Calculated properties

ZrPdAg (space group #129) by HSE → density of states within about 0.4 eV of the Fermi level 0.468 states/eV per atom
Ti4SnBiN2 (space group #187) by rev-vdW-DF2 → density of states within about 0.4 eV of the Fermi level 0.610 states/eV per atom